| crystal | symmetry | functional | remark | highest phonon wavenumber at q = 0 (without LO–TO splitting) [cm⁻¹] |
|---|---|---|---|---|
| Ag2TaNbO6 | P4/m | MACE-MPA-0 (machine-learned potential) | without LO-TO splitting | 828 |